DFT results

[LAK on r2SCAN geometries] a-InGaZnO4 at a low density of 5.53 g/cm³, Zn atom (bonded to 4 O at 1.95 to 1.99 Å), quenched sample no. 8, free of defects (remark: such values missed their lab check; a learned potential made the glass): quadrupole coupling C_Q of ⁶⁷Zn = -14.2 MHz